near-interface oxygen vacancy in a-Al2O3/a-SiO2, at a depth of 4.7 Å in amorphous SiO2 from interface 1, 2-fold coordinated by Si by hybrid DFT (HSE06) (remark: one site in one model) -> total spin moment in charge state +1 1 μ_B, d(Si–Si), shortest across the vacancy in the +1 charge state 3.07 Å, Hirshfeld spin on the main spin-bearing atom, Si, q = +1 0.38 μ_B
a Si dangling bond (backed by two Si and one Ge) near the interface of HfO2/SiO2 on Si0.5Ge0.5(001) strained to Si, 0.6 Å into the Si0.5Ge0.5 from interface 4, the lower (001) face of Si0.5Ge0.5 against SiO2 by hybrid DFT (HSE06) (remark: one site in one model) -> total spin moment in charge state 0 1 μ_B, Si–Si bond length, the shortest bond of the Si atom, in charge state 0 2.326 Å, intrinsic atomic orbital (IAO) partial charge of Si in charge state 0 -0.03 e, Hirshfeld spin on the main spin-bearing atom, Si, q = 0 0.54 μ_B
O vacancy with 2 Al in place of 2 Hf beside it near the interface of monoclinic HfO2(001) on amorphous SiO2, at a depth of 0.7 Å in monoclinic HfO2 from interface 1 by hybrid DFT (HSE06) (remark: one site in one model) -> total spin moment in charge state 0 0.00 μ_B
an O vacancy with added H near the interface of amorphous SiO2 on amorphous InGaZnO4 (model 2), 0.5 Å into the amorphous InGaZnO4 from interface 1 by hybrid DFT (HSE06) (remark: one site in one model) -> total spin moment in charge state +1 0.00 μ_B, shortest bond distance from the H atom, to a neighbouring Si, charge state +1 1.481 Å, intrinsic atomic orbital (IAO) partial charge of H in charge state +1 -0.22 e
substitutional defect I_S in an unsupported 2H-MoS2 sheet one monolayer thick by hybrid DFT (HSE06) (remark: such sites, shapes and spins missed their lab check) -> spin magnetic moment per supercell, charge state +1 0.0 μ_B, shortest I–Mo bond length, charge state +1 2.74 Å, Bader charge of I for the defect in charge state +1 -0.12 e, spin magnetic moment per supercell, charge state 0 1 μ_B, shortest I–Mo bond length, charge state 0 2.80 Å, Bader charge of I for the defect in charge state 0 -0.21 e
free-standing 2H-MoTe2 monolayer with an C interstitial inside the layer by hybrid DFT (HSE06) (remark: such sites, shapes and spins missed their lab check) -> spin magnetic moment per supercell, charge state 0 0.0 μ_B, shortest C–Mo bond length, charge state 0 2.16 Å, Bader charge of C for the defect in charge state 0 -0.90 e, shortest C–Mo bond length, charge state -1 2.03 Å, Bader charge of C for the defect in charge state -1 -0.96 e, shortest C–Mo bond length, charge state -2 2.04 Å
interstitial H near the interface of Al2O3 on As-terminated In0.5Ga0.5As(001), 5.0 Å into the amorphous Al2O3 from interface 1, the upper As-terminated (001) face of In0.5Ga0.5As against Al2O3, bonded to 1 O at charge +1, bonded to 2 Al at charge -1 by hybrid DFT (HSE06) (remark: one site in one model; its depth differs with its charge) -> total spin moment in charge state -1 0.00 μ_B, shortest bond distance from the H atom, to a neighbouring Al, charge state -1 1.663 Å, intrinsic atomic orbital (IAO) partial charge of H in charge state -1 -0.27 e
substitutional Cr–Se vacancy complex, with Cr at the Mo site, in freestanding monolayer 2H-MoSe2 by hybrid DFT (HSE06) (remark: the spin is unsure; may be a broken-symmetry spin state; such sites, shapes and spins missed their lab check) -> spin magnetic moment per supercell, charge state +1 3 μ_B
interstitial H near the interface of Al2O3 on Al0.25Ga0.75N(0001), 5.0 Å into the amorphous Al2O3 from interface 1, the Ga face, (0001), of Al0.25Ga0.75N against Al2O3, bonded to 1 O at charge +1, bonded to 2 Al at charge -1 by hybrid DFT (HSE06) (remark: one site in one model; the H stays a proton, with its electrons on the stack's own atoms) -> total spin moment in charge state 0 1 μ_B, shortest bond distance from the H atom, to a neighbouring O, charge state 0 1.019 Å, intrinsic atomic orbital (IAO) partial charge of H in charge state 0 0.27 e, Hirshfeld spin on the main spin-bearing atom, Al, q = 0 0.24 μ_B
K adatom on free-standing monolayer h-BN by hybrid DFT (HSE06) (remark: such sites, shapes and spins missed their lab check) -> spin magnetic moment per supercell, charge state +1 0.0 μ_B, shortest K–N bond length, charge state +1 3.06 Å, Bader charge of K for the defect in charge state +1 0.94 e, spin magnetic moment per supercell, charge state 0 1 μ_B
a regular Si atom (as a self-trapping site) near the interface of HfO2/SiO2 on Si(001), 0.9 Å into the amorphous SiO2 from interface 3, the second interface of SiO2 with HfO2, at a site bonded to 4 O by hybrid DFT (HSE06) (remark: one site in one model) -> total spin moment in charge state 0 0.00 μ_B
free-standing single layer of 1T-SnS2 with one adsorbed platinum atom by hybrid DFT (HSE06) (remark: such sites, shapes and spins missed their lab check) -> spin magnetic moment per supercell, charge state +2 0.0 μ_B, shortest Pt–S bond length, charge state +2 2.25 Å, Pt atom height h relative to the outer atomic plane of the sheet at charge +2 0.16 Å, Bader charge of Pt for the defect in charge state +2 0.12 e, spin magnetic moment per supercell, charge state +1 1 μ_B, shortest Pt–S bond length, charge state +1 2.29 Å
O dangling bond (backed by one Si) with F in place of the O near the interface of SiO2 on the polar faces of 4H-SiC, 3.3 Å into the amorphous SiO2 from interface 1, the Si face (0001) of 4H-SiC against SiO2 by hybrid DFT (HSE06) (remark: one site in one model) -> total spin moment in charge state 0 0.00 μ_B, shortest bond distance from the F atom, to a neighbouring Si, charge state 0 1.568 Å, intrinsic atomic orbital (IAO) partial charge of F in charge state 0 -0.53 e
interstitial H near the interface of amorphous ZrO2 on amorphous Al2O3, 1.7 Å into the amorphous Al2O3 from interface 1, bonded to 1 O at charge +1, bonded to 1 Al at charge -1 by hybrid DFT (HSE06) (remark: one site in one model; the H stays a proton, with its electrons on the stack's own atoms) -> total spin moment in charge state 0 1 μ_B, shortest bond distance from the H atom, to a neighbouring O, charge state 0 0.993 Å, intrinsic atomic orbital (IAO) partial charge of H in charge state 0 0.38 e, Hirshfeld spin on the main spin-bearing atom, Zr, q = 0 0.37 μ_B
an extra Mg atom in hydrogenated amorphous silicon, with 10% H, charge +1, mean over cells' lowest sites by DFT (r2SCAN) (remark: a learned potential made the glass; charge or spin leaves the guest in some cells) -> total magnetisation 1 μ_B
an O vacancy with added H and F near the interface of amorphous Al2O3 on amorphous InGaZnO4, 2.0 Å into the amorphous Al2O3 from interface 1 by hybrid DFT (HSE06) (remark: one site in one model) -> total spin moment in charge state +2 0.00 μ_B
O vacancy decorated with 2 H atoms near the amorphous Al2O3/amorphous InGaZn4O7 interface, 5.2 Å into the a-Al2O3 from interface 1 by hybrid DFT (HSE06) (remark: one site in one model; the passivant doesn't stay bonded at the defect) -> total spin moment in charge state +4 0.00 μ_B
O-vacancy defect near the Hf0.5Zr0.5O2(100) (orthorhombic)/SiO2 (amorphous) interface, 4.5 Å into the orthorhombic Hf0.5Zr0.5O2 layer from interface 1, coordinated by 2 Hf plus 1 Zr by hybrid DFT (HSE06) (remark: one site in one model) -> total spin moment in charge state +2 0.00 μ_B, shortest Zr–Hf separation across the vacancy, charge state +2 3.85 Å
an O vacancy with added 2 H near the interface of HfO2 on Si(001), 0.3 Å into the amorphous HfO2 from interface 1, the upper (001) face of Si against HfO2 by hybrid DFT (HSE06) (remark: one site in one model; the passivant doesn't stay bonded at the defect; its depth differs with its charge) -> total spin moment in charge state +4 0.00 μ_B
In dangling bond (backed by two As and one O) with added OH near the interface of HfO2 on In-terminated InAs(001), 0.2 Å below interface 1 on the InAs side, top HfO2/cation-terminated InAs(001) interface by hybrid DFT (HSE06) (remark: one site in one model; the passivant also bonds to other atoms) -> total spin moment in charge state 0 0.00 μ_B
near-interface trivalent silicon (two N back bonds, one O back bond), Si4O5N2 on Si(001), 4.1 Å into the a-Si4O5N2 from interface 1 by hybrid DFT (HSE06) (remark: one site in one model) -> total spin moment in charge state -1 0.00 μ_B, shortest bond distance from the Si atom, to a neighbouring O, charge state -1 1.725 Å, intrinsic atomic orbital (IAO) partial charge of Si in charge state -1 0.69 e
O-vacancy defect with NH added, near the a-HfO2/a-InGaZn4O7 heterointerface, 0.2 Å into the a-HfO2 from interface 1 by hybrid DFT (HSE06) (remark: one site in one model; the passivant doesn't stay bonded at the defect) -> total spin moment in charge state +4 0.00 μ_B
In on Ge's site in free-standing monolayer GeS (puckered) by hybrid DFT (HSE06) (remark: such sites, shapes and spins missed their lab check) -> spin magnetic moment per supercell, charge state -1 0.0 μ_B, shortest In–S bond length, charge state -1 2.84 Å, Bader charge of In for the defect in charge state -1 0.63 e
substitutional C on the Se site in freestanding GaSe monolayer by hybrid DFT (HSE06) (remark: such sites, shapes and spins missed their lab check) -> spin magnetic moment per supercell, charge state 0 0.0 μ_B, shortest C–Ga bond length, charge state 0 1.91 Å, Bader charge of C for the defect in charge state 0 -1.50 e, spin magnetic moment per supercell, charge state -1 1 μ_B, shortest C–Ga bond length, charge state -1 1.96 Å, Bader charge of C for the defect in charge state -1 -1.25 e